Simulation summary

According to r2SCAN, AuGeTe (No. 29) has a formation energy from the elements of 0.0 eV/atom. According to r2SCAN+U shifted to the HSE06 gap, VF3 (C2/c) has a direct optical absorption onset E_onset at 1 μm⁻¹ of 3.41 eV, a computed absorption threshold measured from the band-gap energy of 0.21 eV, a direct optical absorption onset E_onset at 10 μm⁻¹ of 3.45 eV, an absorption coefficient at 589 nm from direct transitions of 0.00 per μm and a photovoltaic efficiency limit of a 0.5 μm film from direct optical transitions of 1.6 %. According to r2SCAN+rVV10, C13H21NaO4 (No. 1) has an E_hull of 70 meV atom⁻¹, a cohesive energy (E_coh) of 4.56 eV/atom and a mass per unit volume of 1.29 g/cm³. According to r2SCAN, La2TaMoN5 (lanthanum tantalum molybdenum nitride) (No. 4) has a bulk modulus B of 86 GPa.